First-principles data

Calculations on a Hf atom (bonded to 6 O at 2.07 to 2.37 Å; 2.5 Å from the defect's centre; 3.5 Å into the amorphous HfO2 from the interface) at an O vacancy (charge -2; spin moment 2 μB; 5.1 Å into the amorphous HfO2 from the interface) in a stack of amorphous Al2O3 capped with amorphous HfO2 with PBEsol ΔSCF on HSE06 geometries (remark: atoms' shifts narrowly missed their lab check; one small model of the interface; includes a wider rearrangement of the stack; the frozen core made Hf's shifts 21% too large in test molecules) yield a Hf 4f initial-state shift with respect to the average binding energy in the interior of the amorphous HfO2 without the defect of -0.66 eV and a ΔBE(Hf 4f), final-state component, w.r.t. avg. BE inside defect-free a-HfO2 of -0.80 eV.
With r2SCAN ΔSCF, we obtain for the Hf–Hf complex (Hf_Al–Hf_Al) in alpha-Al2O3 (charge -2, atom: Hf with 6 O at 2.02 to 2.29 Å, part of the defect) (remark: such values missed their lab check, which had only other elements; the frozen core may make Hf's shifts 10 to 20% too large) an initial-state Hf 4f binding-energy shift with respect to the Hf_Al defect with charge +1 of -4.14 eV.